First-principles data

hybrid DFT (HSE06) predicts that Au₆CuAl₂ (010) in Fmmm, #69 (11.2 Å thick layer) has a computed electronic band gap of 0.00 eV.

r2SCAN+rVV10 predicts that the (110) surface of Fe3Co2Pd in P4/mmm (7.7 Å film) has a computed electronic band gap of 0.00 eV.

N12 predicts that RhSbSe4 in C2/m has a computed electronic band gap of 0.48 eV.

hybrid DFT (HSE06) predicts that IrRh₂Pt in P4/mmm, #123 has a computed electronic band gap of 0.00 eV.